Calculations on the ligand transfer F* + HCOOH → HCOO* + HF, which hands HCOO to a top Zn atom (originally bonded to 4 F and 1 O) on surface-fluorinated wurtzite ZnO(10-10), θ(F) = 11.9 nm⁻² (cell area 1.34 nm²) with r2SCAN+rVV10 (remark: the surface is metastable, as it has a lower form) yield an O-Zn separation at the saddle point (bond formed in the reaction) of 2.10 Å, a H-F separation at the saddle point (bond formed in the reaction) of 1.17 Å, a hydrogen-oxygen distance in the transition-state geometry, for the bond that breaks of 1.17 Å, a F–Zn distance at the saddle point, shorter of two bonds broken by the reaction of 2.01 Å, a F-Zn distance at the transition state, a bond that the reaction breaks, longer of two of 2.68 Å and a lower bound on the imaginary-mode wavenumber of the transition state of 142 cm^-1.